Computed values

crystal  case  method  remark  Bader charge on the attacked Sc atom [e]  net Bader charge on the departing O [e]  Bader charge on the O atom of the molecule [e]  AIM charge on the hydrogen atom being transferred [e]
amorphous-phase Sc2O3  reaction Sc-O + H2O → Sc-OH + H-O of one molecule with one Sc-O bond, at one 2.02 Å bond picked for a low transition state, with the attacked Sc bonded to 6 O, and the leaving O to 3 Sc at angles of 98° and 123° to the bond, at the transition state  r2SCAN+rVV10  a learned potential made the glass; other bonds change too; the attacked bond doesn't fully break  2.07  -1.34  -1.36  0.63